Calculated properties

Q: What does r²SCAN give for Ni3RhCu2Al2 (Fmm2) (remark: doubtful: it includes the strain energy of another functional's geometry)?
A: The formation energy is -0.26 eV atom⁻¹.

Q: What does PET-OMAD-S (machine-learned potential) give for ordered Sc0.8In0.2N (I4/mmm)?
A: The formation energy is -1.62 eV atom⁻¹.

Task: estimate the PBE result for Pt3Se2Te4 (Cm).
Answer: formation energy -0.37 eV atom⁻¹

Task: estimate the PBEsol result for Ti3MoN2 (Imm2).
Answer: formation energy -1.22 eV atom⁻¹

Task: estimate the PBE result for Ta2TiC3 (P-3m1).
Answer: formation energy -0.77 eV atom⁻¹

Task: estimate the PBE+D3(BJ) result for In2BPSb2 (P3m1) (remark: doubtful: it includes the strain energy of another functional's geometry).
Answer: formation energy 0.26 eV atom⁻¹

Q: What does SevenNet-l3i5 (machine-learned potential) give for ordered Ga0.8Al0.2P0.8As0.2 (R3m)?
A: The formation energy is -0.45 eV atom⁻¹.

Task: estimate the MACE-MPA-0 (machine-learned potential) result for Cs3RbCl4 (Im-3m).
Answer: formation energy -2.01 eV atom⁻¹

Q: What does PBE+D3(BJ) give for Janus SnSSe?
A: The formation energy is -0.44 eV atom⁻¹.

Task: estimate the PBE result for soda niter (NaNO3).
Answer: formation energy -0.96 eV atom⁻¹
Measurements on NaNO3 (R-3c) find a formation enthalpy of -111.54 kcal/mol (soda niter, 298 K).

Q: What does r²SCAN+D4 give for In2GaS4 (P3m1) (remark: doubtful: it includes the strain energy of another functional's geometry)?
A: The formation energy is -0.69 eV atom⁻¹.

Task: estimate the PBE+D3(BJ) result for a freestanding sheet of antimony tritelluride (R-3m) (number of layers: 1).
Answer: formation energy -0.03 eV atom⁻¹